Simulation summary

MACE-MPA-0 (machine-learned potential) run on PdCoNiSi6 (space group Imm2) finished: volume per atom = 14.1 Å3/atom
r²SCAN+D3(BJ) run on ordered In0.875Ga0.125Se0.5S0.5 (space group P3m1), under biaxial strain of -3% in the (0001) plane finished: a = 3.790 Å, c lattice constant = 33.74 Å, mass per unit volume = 5.213 g/cc, average distance from each atom to its closest neighbor = 2.535 Å, shortest Ga nearest-neighbour distance = 2.397 Å, d_max from Ga to its first coordination shell = 2.613 Å
r²SCAN+D3(BJ) run on TiSeTe (space group P21/m) finished: volume per atom = 24.7 Å3/atom
DFT (PBEsol) run on PdIn5 (space group P4/mmm) finished: density of electronic states g(E) within roughly 0.2 eV on either side of the Fermi level = 0.381 states/eV per atom
r²SCAN+rVV10 run on ordered SnS0.4Se1.6 (space group C2/m) finished: volume per atom = 25.8 Å3/atom
PET-OMat-S (machine-learned potential) run on Co5Pd2 (space group C2/m) finished: E_f = 0.06 eV per atom
r²SCAN0 run on FrK2AgAu2Bi2 (space group C2/m) finished: threshold energy for strong absorption (10 per micrometer) = 2.583 eV, R(589 nm) = 30.16 %, refractive index n (λ = 589 nm) = 3.436, k (589 nm) = 0.024, refractive index n (λ = 193 nm) = 1.234, k (193 nm) = 1.494
PET-OMat-S (machine-learned potential) run on Rb2KAg3Sb2 (space group R-3m), -1% biaxial strain in the (10-10) plane finished: volume per atom = 34.6 Å3/atom
DFT (r2SCAN) run on ordered Ge0.5Si0.5O2 (space group P-421m) finished: volume per atom = 8.5 Å3/atom
rMS-RPBEl run on Co3Ni7 (space group Amm2) (remark: doubtful: it includes the strain energy of another functional's geometry) finished: E_f = -0.01 eV per atom
MACE-MPA-0 (machine-learned potential) run on MnAu6Zn (space group C2/m) finished: volume per atom = 17.3 Å3/atom
hybrid DFT (HSE06) run on barium iron tantalate (space group P4/mmm), P4/mmm-ordered, unlike-pair fraction 33% finished: maximum site-projected spin moment = 4.237 Bohr magnetons
DFT (PBEsol) run on CdPbF6 (space group R-3) (remark: doubtful: two programs disagree under PBEsol) finished: direction-averaged hole mass mh (harmonic mean) = 6.692 m₀, C11 = -50.23 GPa, C12 = 202.6 GPa, C44 = -118.4 GPa
DFT (PBEsol) run on Fe2CoPd3Ni2 (space group R3m), at 6 GPa finished: net magnetic moment μ = 1.18 μB per atom
DFT (PBEsol) run on Ba2NiCuAs2 (space group P-6m2) finished: mass per unit volume = 6.412 g/cc, average distance from each atom to its closest neighbor = 2.716 Å, a = 4.171 Å, c lattice constant = 9.396 Å, average Ba-site bond length (12 nearest neighbors) = 3.364 Å
hybrid DFT (HSE06) run on AuLi2 (space group I41/amd) finished: density of electronic states g(E) within roughly 0.4 eV on either side of the Fermi level = 0.274 states/eV per atom